DFT results

[SCAN] C10 Ge1 Si8 Sn1 (space group Pm, monoclinic) (remark: doubtful: it includes the strain energy of another functional's geometry): SnSi4C5–GeSi4C5 mixing energy (R3m endmembers as reference) = 1.081 meV per atom